At the r2SCAN level, MnCoB (Pnma) shows a bulk modulus B_0 of 199 GPa.
At the r2SCAN level, Mn2Fe2Co (#166) shows a bulk modulus B_0 of 134 GPa.
According to r2SCAN, Zr2Ir3Pt3 (#47) has a bulk modulus B_0 of 267 GPa.
According to r2SCAN, MnPtGe (Pnma) has a bulk modulus B_0 of 138 GPa.
According to r2SCAN, TiMo2N4 (Pnnm) has a bulk modulus B_0 of 269 GPa.
According to PBEsol, LaYCo2Ru2 (#115) has a bulk modulus B_0 of 142 GPa.
At the r2SCAN+rVV10 level, Ni9Cu3Ge10Si2 (#6) shows a bulk modulus B_0 of 132 GPa.
According to r2SCAN, ThAg2P2 (#164) has a bulk modulus B_0 of 97 GPa.
According to r2SCAN+U, Mn7SiO16 (#71) has a bulk modulus B_0 of 256 GPa.
According to r2SCAN, Mn2Fe2AlB4 (#71) has a bulk modulus B_0 of 183 GPa.
According to r2SCAN, ScCuSn (#216) has a bulk modulus B_0 of 94 GPa.
According to r2SCAN, Ba8Mo8O23 (#123) has a bulk modulus B_0 of 165 GPa.
At the r2SCAN+U level, Sr8Ni4O15 (#47) shows a bulk modulus B_0 of 113 GPa.
According to r2SCAN, La4Fe6O15 (#8) has a bulk modulus B_0 of 113 GPa.
According to r2SCAN, Mn3Pb (#63) has a bulk modulus B_0 of 62 GPa.
According to r2SCAN, bismuthyl fluoride (#57) has a bulk modulus B_0 of 60 GPa.
According to r2SCAN+U, MnFe3F10 (#1) has a bulk modulus B_0 of 64 GPa.
According to r2SCAN, Co2GaAs (#187) has a bulk modulus B_0 of 162 GPa.
According to r2SCAN+rVV10, InSbTe (#166) has a bulk modulus B_0 of 24 GPa.
According to r2SCAN, NbV3Cr4Al4 (#164) has a bulk modulus B_0 of 118 GPa.
According to PBEsol, YNiSi (P-6m2) has a bulk modulus B_0 of 108 GPa.
According to r2SCAN, BiOsO4 (#63) has a bulk modulus B_0 of 145 GPa.
According to PBEsol, Zr2Nb4Mn12Ga9C9 (#12) has a bulk modulus B_0 of 183 GPa.
According to r2SCAN+U, CeCu2O4 (#88) has a bulk modulus B_0 of 174 GPa.
According to r2SCAN, Sr9Mo7O24 (#148) has a bulk modulus B_0 of 161 GPa.
According to r2SCAN+U, Gd4Mo4O11 (#55) has a bulk modulus B_0 of 132 GPa.
According to r2SCAN, NbV2C2Se2 (#164) has a bulk modulus B_0 of 67 GPa.
At the r2SCAN level, Cd3RhO6 (#206) shows a bulk modulus B_0 of 140 GPa.
At the r2SCAN level, Cr3Zn3C (#227) shows a bulk modulus B_0 of 139 GPa.
According to r2SCAN, CaY2H6 (Immm) has a bulk modulus B_0 of 70 GPa.
At the r2SCAN+U level, Mg19Al2V6O28 (#146) shows a bulk modulus B_0 of 166 GPa.
At the r2SCAN level, FeNi3Al2 (#164) shows a bulk modulus B_0 of 180 GPa.